DFT results

With SevenNet-l3i5 (machine-learned potential), we obtain for Ge5Si7 [P3m1] a lowest optical-branch frequency at the BZ center (negative for an imaginary mode) of 48.37 cm^-1.
Calculations on Rh3Cu [Pmmm] with PBEsol yield a lowest optical-branch frequency at the BZ center (negative for an imaginary mode) of 138.1 cm^-1.
Calculations on MgSc2C2 [P-6m2] (+1% biaxial strain in the (0001) plane, other dimensions held) with AM05 yield a lowest optical-branch frequency at the BZ center (negative for an imaginary mode) of 106.4 cm^-1.
With PBEsol, we obtain for 4H-SiC (-3% biaxial strain in the (0001) plane) a lowest optical-branch frequency at the BZ center (negative for an imaginary mode) of 186.9 cm^-1 and a direction-averaged optical dielectric constant of 7.131. Experiment gives unstrained SiC (4H, P63mc) an electronic permittivity of 6.78 (along c).
Calculations on ZrSiC2 [R3m] (+3% biaxial strain in the (0001) plane) with PET-OMat-S (machine-learned potential) yield a lowest optical-branch frequency at the BZ center (negative for an imaginary mode) of 152.0 cm^-1.
With SevenNet-l3i5 (machine-learned potential), we obtain for Th3Si2 [P4/mbm] (+2% biaxial strain in the (100) plane) a lowest optical-branch frequency at the BZ center (negative for an imaginary mode) of 54.78 cm^-1.
Calculations on 1T-TaSe2 [P-3m1] (+2% biaxial strain in the (0001) plane, other dimensions held) with rev-vdW-DF2 yield a lowest optical-branch frequency at the BZ center (negative for an imaginary mode) of 141.5 cm^-1.
With PBEsol, we obtain for SrCaPCl [P4/mmm] a lowest optical-branch frequency at the BZ center (negative for an imaginary mode) of 91.18 cm^-1.
Calculations on orthorhombic Ca2Si [Pnma] (+5.4% shear strain between [100] and [010]) with PBE+D3(BJ) yield a lowest optical-branch frequency at the BZ center (negative for an imaginary mode) of 94.79 cm^-1.
Calculations on GaAlSb2 [P-4m2] (+2% uniaxial strain along [110]) with PET-OMat-S (machine-learned potential) yield a lowest optical-branch frequency at the BZ center (negative for an imaginary mode) of 57.01 cm^-1.
Calculations on cubic Laves phase SrRh2 with PBEsol yield a lowest optical-branch frequency at the BZ center (negative for an imaginary mode) of 81.07 cm^-1.
With MACE-MPA-0 (machine-learned potential), we obtain for VGeSi [P4mm] a lowest optical-branch frequency at the BZ center (negative for an imaginary mode) of 81.37 cm^-1.
Calculations on a 2D slab of MoReS4 (-1.6% biaxial strain in its plane) with CHGNet 0.3.0 (machine-learned potential) yield a lowest optical-branch frequency at the BZ center (negative for an imaginary mode) of 122.3 cm^-1.
With MACE-MPA-0 (machine-learned potential), we obtain for PtPdAu6 [P4/mmm] a lowest optical-branch frequency at the BZ center (negative for an imaginary mode) of 58.33 cm^-1.
With EAM (force field), we obtain for Ti2MoCo [P4/mmm] a lowest optical-branch frequency at the BZ center (negative for an imaginary mode) of 151.6 cm^-1.
With SevenNet-l3i5 (machine-learned potential), we obtain for B32 LiAl (+1.5% biaxial strain in the (001) plane, other dimensions held) a lowest optical-branch frequency at the BZ center (negative for an imaginary mode) of 217.7 cm^-1.
With AM05, we obtain for NaAgSc2Te4 [P4/mmm] a lowest optical-branch frequency at the BZ center (negative for an imaginary mode) of -53.27 cm^-1.
With PBE, we obtain for Ta3Mo3N4 [P4mm] (+1% uniaxial strain along [110], other dimensions held) a lowest optical-branch frequency at the BZ center (negative for an imaginary mode) of 70.84 cm^-1.
Calculations on HfZr2TiO8 [C222] (-1.6% uniaxial strain along [001]) with PET-OMat-S (machine-learned potential) yield a lowest optical-branch frequency at the BZ center (negative for an imaginary mode) of 94.91 cm^-1.
With LDA, we obtain for WMoTe4 [P-6m2] a lowest optical-branch frequency at the BZ center (negative for an imaginary mode) of 27.75 cm^-1.
With BLYP, we obtain for Zr3Te2S [R32] (+1.6% biaxial strain in the (0001) plane, other dimensions held) a lowest optical-branch frequency at the BZ center (negative for an imaginary mode) of 90.57 cm^-1.
Calculations on PtSiCSn [R3m] (at 4 GPa) with rev-vdW-DF2 yield a lowest optical-branch frequency at the BZ center (negative for an imaginary mode) of 89.12 cm^-1.
Calculations on CoPd2Si6 [I4/mmm] with PET-OMat-S (machine-learned potential) yield a lowest optical-branch frequency at the BZ center (negative for an imaginary mode) of 73.80 cm^-1.
Calculations on Ca4As2S [P3m1] with PBEsol yield a lowest optical-branch frequency at the BZ center (negative for an imaginary mode) of -65.46 cm^-1.